Calculated properties

hydroxylated α-cristobalite SiO2(101) (single silanols, 4.9 OH/nm²), band of the C-C stretch of CH bonded to two C and Hf (the lower in wavenumber of 2 such; 2 modes per cell) at the reacting site before the step O-Hf(C5H5)2Cl* + H2O → O-Hf(C5H5)2(OH)* + HCl (earlier: HfCp2Cl2 binds at O-H and loses Cl as HCl), cell covering 1.6 square nanometres / r2SCAN+rVV10 / d_avg of the bonds involved in the stretching mode 1.415 Å / Cartesian force constant of the bonded pair projected onto the bond axis 29.3 eV/Å²